Formula; Symmetry; Theory; Principal EFG component Vzz at the Al site [×10²¹ V/m²]; Al-site field-gradient asymmetry parameter; Modulus of the aluminum nuclear quadrupole coupling e²Qq/h [MHz]; Frequency of the uppermost Al NQR line [MHz]
intermetallic Rh2ZnAl; P4/mmm; r²SCAN; -0.09; 0.00; 0.306; 0.092